Calculated properties

Meep, on r²SCAN with the gap of HSE06 predicts that BaPbTi2O6 (space group I4mm) has a wire grid's extinction ratio at 248 nm of 13.9 dB and a wire grid's transmittance at 248 nm of 52 %.
Meep, on r²SCAN with the gap of HSE06 predicts that BaBi$_{3}$O$_{4}$TeI (space group Pmn2$_{1}$, no. 31) has a wire grid's extinction ratio at 248 nm of 34.6 dB and a wire grid's transmittance at 248 nm of 44 %.